First-principles data

polar orthorhombic (Pca21) Hf0.5Zr0.5O2 with Mg on 6.25% of the cation sites and compensating vacancies on 3.12% of the O sites, clamped to the polar phase's (001) plane at -2% biaxial strain, in its own lowest orientation, one quasi-random Hf15Zr15Mg2O62 cell
functional: HSE06 on r2SCAN+rVV10 geometries
remark: not checked against measurements
calculated band gap (counting any defect levels): 5.37 eV

O-deficient, Na-doped monoclinic HfO<sub>2</sub> (P21/c), 6.25% of cation sites holding Na and 4.69% of O sites empty for charge neutrality, stress-free, one quasi-random Hf30Na2O61 cell
functional: HSE06 on r2SCAN+rVV10 geometries
remark: not checked against measurements
calculated band gap (counting any defect levels): 5.23 eV

calcium-doped wurtzite ZnS (25% of cation sites), stress-free, one quasi-random Zn36Ca12S48 cell, lowest unconstrained path found for polarization reversal in 48 formula units
functional: HSE06 on r2SCAN+rVV10 geometries
calculated band gap (at the transition state): 3.24 eV

bilayer of WSiGeN4 (N-Ge-N-W-N-Si-N from the bottom) on WSi2N4 in AbBcBbA CbBaBbC stacking, sites lettered from the bottom, anions in capitals, strained to a common lattice
functional: rev-vdW-DF2 with spin-orbit coupling
remark: not checked against measurements
calculated band gap: 1.30 eV

perovskite SrTiO3 with 1 Na for Sr and 1 Ta for Ti in 8 formula units, one quasi-random cell, stress-free, space group Cm
functional: DD-PBE0 on r2SCAN+rVV10 geometries
remark: not checked against measurements
calculated band gap: 3.55 eV

wurtzite GaN alloyed with Sr and Ti at 25% and 25% of the cation sites, respectively, stress-free, one quasi-random Ga24Sr12Ti12N48 cell
functional: HSE06
remark: this method missed its lab check
calculated band gap (counting any defect levels): 2.55 eV

polar orthorhombic (space group No. 29) ZrO<sub>2</sub> with Sr on 3.12% of cation sites, compensating V_O on 1.56% and uncompensated V_O on 3.12% of O sites, stress-free, one quasi-random Zr31SrO61 cell
functional: HSE06 on r2SCAN+rVV10 geometries
remark: not checked against measurements
calculated band gap (counting any defect levels): 2.11 eV

antiparallel bilayer in AbC BaC stacking made of CdI<sub>2</sub>-type ZnBr<sub>2</sub> lying on SnSe<sub>2</sub>, sites lettered from the bottom, anions in capitals, strained to a common lattice
functional: rev-vdW-DF2
remark: not checked against measurements
calculated band gap: 0.63 eV

polar orthorhombic (Pca21) HfO2 with uncompensated vacancies on 3.12% of the O sites, clamped to the polar phase's (001) plane at -2% biaxial strain, in its own lowest orientation, Hf32O62 cell
functional: HSE06 on r2SCAN+rVV10 geometries
remark: not checked against measurements
calculated band gap (counting any defect levels): 2.16 eV

parallel bilayer of H-WTe2 on ZrS2 in AbC BcB stacking, sites lettered from the bottom, anions in capitals, strained to a common lattice
functional: rev-vdW-DF2
remark: not checked against measurements; rough, as the gap is nearly or fully closed; a negative gap means that bands overlap
calculated band gap: -0.06 eV

polar orthorhombic (Pca21) Hf<sub>0.5</sub>Zr<sub>0.5</sub>O<sub>2</sub> with Sr on 6.25% of the cation sites and compensating vacancies on 3.12% of the O sites, clamped to the polar phase's (001) plane at -2% biaxial strain, in its own lowest orientation, one quasi-random Hf15Zr15Sr2O62 cell
functional: HSE06 on r2SCAN+rVV10 geometries
remark: not checked against measurements
calculated band gap (counting any defect levels): 5.18 eV

rocksalt-structured ZnO with substitutional Hf (4.17% of cation sites) and charge-compensating cation vacancies (4.17% of cation sites), stress-free, one quasi-random Zn44Hf2O48 cell
functional: PBEsol
remark: the same calculation in HSE06 missed its lab check
calculated band gap (counting any defect levels): 0.94 eV

wurtzite GaN alloyed with Be and Si at 8.33% and 8.33% of the cation sites, respectively, stress-free, one quasi-random Ga40Be4Si4N48 cell, uniform polarization reversal through the layered hexagonal structure
functional: HSE06 on r2SCAN+rVV10 geometries
calculated band gap (at the transition state): 2.88 eV

magnesium-doped tetragonal HfO<sub>2</sub> (P42/nmc), 3.12% of cation sites, with O vacancies on 1.56% (compensating) plus 1.56% (uncompensated) of O sites, stress-free, one quasi-random Hf31MgO62 cell
functional: HSE06 on r2SCAN+rVV10 geometries
remark: not checked against measurements; the tetragonal cell is distorted, and is tetragonal only on average
calculated band gap (counting any defect levels): 2.46 eV

layered hexagonal GaN alloyed with Gd (33.3% of the cation sublattice), flat layers imposed, clamped to the wurtzite phase's (0001) plane at +2% biaxial strain, one quasi-random Ga32Gd16N48 cell
functional: r2SCAN+rVV10
remark: the same calculation in HSE06 missed its lab check; 4f levels left out
calculated band gap (counting any defect levels): 1.51 eV

layered hexagonal (held flat) AlN with Mg on 12.5% of the cation sites and W on 4.17% of the cation sites, stress-free, one quasi-random Al40Mg6W2N48 cell
functional: HSE06 on r2SCAN+rVV10 geometries
remark: this method missed its lab check
calculated band gap (counting any defect levels): 1.89 eV

antipolar o-Hf<sub>0.5</sub>Zr<sub>0.5</sub>O<sub>2</sub> (Pbca) with 6.25% Lu cation substitution compensated by 1.56% vacancies on the O sublattice, clamped to the polar phase's (001) plane at +2% biaxial strain, in its own lowest orientation, one quasi-random Hf15Zr15Lu2O63 cell
functional: HSE06 on r2SCAN+rVV10 geometries
remark: not checked against measurements
calculated band gap (counting any defect levels): 5.08 eV

antipolar o-ZrO<sub>2</sub> (Pbca) with 6.25% Er cation substitution compensated by 1.56% vacancies on the O sublattice, clamped to the polar phase's (111) plane at -2% biaxial strain, in its own lowest orientation, one quasi-random Zr30Er2O63 cell
functional: LDA
remark: not checked against measurements; 4f levels left out
calculated band gap (counting any defect levels): 3.25 eV

wurtzite AlN alloyed with Be and Hf at 8.33% and 8.33% of the cation sites, respectively, stress-free, one quasi-random Al40Be4Hf4N48 cell, uniform polarization reversal through the layered hexagonal structure
functional: HSE06 on r2SCAN+rVV10 geometries
calculated band gap (at the transition state): 3.42 eV

beryllium-doped wurtzite ZnO (8.33% of cation sites), (0001) film at +3% biaxial strain, one quasi-random Zn44Be4O48 cell
functional: r2SCAN+rVV10
remark: the same calculation in HSE06 missed its lab check
calculated band gap (counting any defect levels): 1.48 eV

wurtzite ZnO with Cd on 8.33% of the cation sites, (0001) film at -1% biaxial strain, one quasi-random Zn44Cd4O48 cell, lowest unconstrained path found for polarization reversal in 48 formula units
functional: HSE06 on r2SCAN+rVV10 geometries
calculated band gap (at the transition state): 2.32 eV

polar orthorhombic (Pca21) HfO<sub>2</sub> with Sc on 6.25% of the cation sites and V on 6.25% of the cation sites, stress-free, one quasi-random Hf28Sc2V2O64 cell, uniform polarization reversal with oxygen crossing the cation planes, through Pbcm
functional: HSE06 on r2SCAN+rVV10 geometries
calculated band gap (at the transition state): 3.16 eV

wz-ZnO with Y and compensating vacancies on 12.5% and 6.25% of the cation lattice sites, respectively, stress-free, one quasi-random Zn39Y6O48 cell
functional: HSE06 on r2SCAN+rVV10 geometries
remark: this method missed its lab check
calculated band gap (counting any defect levels): 2.52 eV

non-polar orthorhombic (Pbcn) HfO2 with N on 1.56% of the anion sites and H on 1.56% of the anion sites, stress-free, Hf32O62NH cell
functional: LDA
remark: not checked against measurements
calculated band gap (counting any defect levels): 4.11 eV